Task: estimate the PBE0-D3(BJ)/SMD//B3LYP-D4 with no outer waters result for the aqueous half-reaction [WO2F3(H2O)]⁻ + H⁺ + e⁻ ⇌ [WOF3(OH)(H2O)]⁻ (remark: the same calculation in ωB97M-V/SMD missed its lab check; the method's mean absolute error on like measurements is 0.38 V).
Answer: standard reduction potential on the SHE scale -0.52 V